Simulation summary

| crystal | symmetry | functional | remark | total magnetic moment per atom [Bohr magnetons per atom] |
|---|---|---|---|---|
| PrSn3 | Pm-3m | LDA | 4f moments left out | 0.00 |
| MnCrF5 (manganese chromium fluoride) | C2/c | r2SCAN+U | the magnetic order is undecided | 1.14 |
| Li7W5O16 (lithium tungsten oxide) | P1 | r2SCAN+U | - | 0.00 |
| NbSe5 | Cmcm | optB86b-vdW | - | 0.00 |